{"compound": "Pca2_1 HfO₂ (001) slab in vacuum (6 cation layers)", "system": "polar axis c, 1×2 cell, with 2 × (OH⁻ added on the positive face and H⁺ added on the negative face), doped with 1 Nb for Hf and 1 N for O per 52 Å² cell, dopants in the outermost cation layer at the polarization's negative face", "method": "r2SCAN+rVV10", "remark": "not checked against measurements", "mean effective coordination number of Nb": 4.4, "mean bond length of Nb [Å]": 1.927, "mean Bader charge of Nb [e]": 2.75, "mean number of cations bound to NH2": 2, "mean bond length of NH2 [Å]": 2.32, "mean Bader charge of NH2 [e]": -0.62}